{"formula": "indium gallium telluride (InGaTe2)", "sg": "R-3m", "case": "(11-20) surface, 8.5 Å thick", "xc": "r2SCAN+rVV10", "remark": "doubtful: it includes the strain energy of another functional's geometry", "surface energy [J/m2]": 0.34}
{"formula": "La2ScAlO6", "sg": "R-3", "xc": "r2SCAN meta-GGA", "volume [Å³/atom]": 12.1}
{"formula": "BaSi", "sg": "Cmcm", "case": "(001) surface, 12.5 Å film", "xc": "DFT (PBE)", "mean distance to the nearest neighbour [Å]": 2.903, "distance between the film's outermost nuclei [Å]": 11.06, "shortest distance between two atoms [Å]": 2.389}
{"formula": "Ni-Cu-Al compound NiCuAl2", "sg": "P4/mmm", "xc": "SevenNet-0 (machine-learned potential)", "remark": "doubtful: it relaxed to a cell whose proportions differ from the given one's by over 8%", "elastic constant C44 [GPa]": 28.48}